Calculated properties

| Crystal | Case | Method | Remark | net growth per cycle (GPC) of Si at 100 °C [atoms/nm²] | net growth per cycle (GPC) of Ti at 100 °C [atoms/nm²] | net growth per cycle (GPC) of Si at 200 °C [atoms/nm²] | net growth per cycle (GPC) of Ti at 200 °C [atoms/nm²] | net growth per cycle (GPC) of Si at 300 °C [atoms/nm²] | net growth per cycle (GPC) of Ti at 300 °C [atoms/nm²] |
|---|---|---|---|---|---|---|---|---|---|
| thermal TiSi2 ALD on Si-terminated C49-TiSi2(021) (a < c < b) using Ti(CH3)Cl3/Si2H6 cycles | doses: 10 Pa for 2 s then 100 Pa for 10 s, with 5 s purges | a mean-field microkinetic model on RPBE//rev-vdW-DF2 (worse than guessing on published processes) | this model missed its lab check; the model has no sink for the precursor's carbon, so any that stays limits growth; no growth of TiSi2; that may be false, as this functional puts deposition too far uphill | 0.00 | 0.00 | 0.00 | 0.00 | 0.0071 | 0.00 |